Computed values

At the DD-PBE0 on HSE06 geometries level, fluorine on the carbon site neighboring vanadium on the silicon site in 4H-silicon carbide (4H polytype, charge 0, spin 1, on the hexagonal site of Si and the quasi-cubic site of C, about Cs symmetry, nucleus: Si with 4 C at 1.86 to 1.89 Å, 3.05 Å from the atom with the most spin, mean of 2 alike) shows a net unpaired spin inside the atomic Voronoi polyhedron of 0.006 electrons.

According to GGA-PBEsol, beryllium telluride (BeTe) [No. 216] (under uniaxial tension along [110], all other stress components relaxed) (remark: the same calculation in r2SCAN missed its lab check) has an ideal tensile strength (ITS, first local maximum in true stress) of 12.1 GPa.

At the rev-vdW-DF2 level, Ga on Mo's site in free-standing monolayer 2H-MoTe2 (remark: a lower bound, as the guest's own compounds aren't counted; not checked against measurements) shows an uncharged-defect formation energy (Mo-rich, μ_Ga from solid Ga) of 2.93 eV and an uncharged-defect formation energy (Te-rich, μ_Ga from solid Ga) of 2.39 eV.

At the ωB97X-D3(BJ) level, MoBr4 + HCOOH → Mo(HCOO)Br3 + HBr (gas-phase protonolysis) shows a reaction entropy ΔS_r (298 K, 1 bar) of -11.1 J/(mol K) and a ΔZPE of reaction of -11.5 kJ/mol.